Computed values

## Nb₁₃Ru₄O₄₄ [I4̄]
r2SCAN results
formation energy: -2.3 eV atom⁻¹

## Ir₂TiO₇ [P2₁]
r2SCAN+rVV10 results
density: 8.20 g/cm^3
formation energy with respect to competing phases: 40 meV atom⁻¹
atomisation energy per atom: 5.58 eV atom⁻¹
Fermi-level density of states: 0.29 per eV per atom